compound	symmetry	theory	net moment [μB per atom]
La2Re3O9	P63/m	HSE06	0.0